Task: estimate the r2SCAN on HSE06 geometries result for the complex formed by a Ti substitutional on Hf and a Lu substitutional on Hf in monoclinic hafnium dioxide (+1 charge state, S = 1, near-C1 symmetry).
Answer: total spin population on the Hf atoms -0.07 electrons, total spin population on the Lu atoms 0.01 electrons, total spin population on the O atoms 2.10 electrons and total spin population on the Ti atoms -0.04 electrons